We ran r2SCAN+rVV10 on ZnGa4P4S (R3m) and found that its ΔHf is -0.6 eV/atom. We ran HSE06 on trigonal Ge₃Si₂O₂₅P₆ (#163) and found that its ΔHf is -2.3 eV/atom. When tetragonal Ti₂AlMg₂Lu₃O₁₂ (#142) is calculated with r2SCAN, the ΔHf is -3.5 eV/atom. We ran r2SCAN+rVV10 on cubic lead magnesium sulfide Pb₃MgS₄ (#221) and found that its ΔHf is -0.8 eV/atom.